DFT results

According to r²SCAN, Zr₃TiNi₂ (Fd3̄m) (remark: the magnetic order is undecided) has a magnetic moment of 0.09 μB/atom.

According to r²SCAN, Ir₄Ga₃Al (P4/mmm) has a bulk modulus of 248 GPa.